Computed values

We ran PBEsol on HSE06 geometries on hafnium replacing lanthanum complexed with a vacant lanthanum site in hexagonal lanthanum oxide [P-3m1, No. 164] (charge -1, spin 1/2, about C1 symmetry, nucleus: La with 7 O at 2.38 to 2.79 Å, 2.57 Å from the atom with the most spin) (remark: this charge is never the stable one; not fully relaxed; the isotropic part lacks core polarization) and found that its isotropic part of the ¹³⁹La hyperfine tensor is -10.7 MHz and its ¹³⁹La dipolar hyperfine term A_dip (A∥ = A_iso + 2A_dip) is 1.39 MHz.